MgBe2P2 in P-3m1 | r2SCAN meta-GGA | lowest antisite pair formation energy 2.24 eV
Y5Ti3N8 in R-3m | r2SCAN meta-GGA | shear modulus G 147 GPa | modulus of elasticity 355 GPa
orthorhombic ordered MgTe$_{0.75}$Se$_{0.25}$ in Pmm2, no. 25 | r²SCAN+rVV10 | mean atomic volume 31 Å3/atom
monoclinic bismuth nickel manganese oxide Bi$_2$NiMnO$_6$ in C2/c, no. 15, (112) slab | r²SCAN+U | surface energy 1.0 J/m^2
BaNi2P2 in I4/mmm | r2SCAN meta-GGA | mean atomic volume 18 Å3/atom
orthorhombic barium cadmium oxide BaCdO$_2$ in Pnma, no. 62 | HISS | calculated HISS band gap 2.93 eV | calculated difference between the lowest direct and fundamental band gaps (E$_{dir}$ − E$_g$) in HISS 0.13 eV
CdBiAs in C2/m | r²SCAN+rVV10 | total magnetic moment per atom 0.0 μB per atom
CuInSiTe4 in I-4, neutral Te vacancy | r2SCAN meta-GGA | net magnetic moment of the vacancy supercell relative to the pristine supercell 0.00 μB